Calculated properties

## W(CH$_{3}$)$_{6}$ + O$_{2}$ + CH$_{3}$OH thermal ALD of W on an W(110) substrate, reactants dosed in the order listed, doses: 10 Pa for 2 s then 100 Pa for 10 s then 100 Pa for 10 s, with 5 s purges
a mean-field microkinetic model on optB88-vdW//rev-vdW-DF2 (worse than guessing on published processes) results
remark: this model missed its lab check; the model has no sink for the precursor's carbon, so any that stays limits growth; saturation is unsure, as dense layers rebuild the surface; self-limited growth
net per-cycle W growth at 400 °C: 0.44 atoms/nm²